DFT results

Q: What does DD-PBE0 on HSE06 geometries give for the point defect W_Ti in rutile (TiO2) (charge 0, spin 1, about Cs symmetry, nucleus: Ti with 6 O at 1.99 to 2.06 Å, with the most spin) (remark: hardly checked against measurements for such a metal; the orbital term is left out, and may be large)?
A: The ⁴⁷Ti anisotropic hyperfine coupling b (A∥ = a + 2b) is 5.65 MHz.